## orthorhombic Zr2Fe2Al in Immm, No. 71
SevenNet-l3i5 (machine-learned potential) results
lowest optical phonon at the zone centre (negative if imaginary): 130.3 cm⁻¹

## trigonal Hf2SnS2Se4 in P3m1, No. 156, ε_[11-20] = -1%, uniaxial
HSE06+D3(BJ) results
lowest optical phonon at the zone centre (negative if imaginary): 22.41 cm⁻¹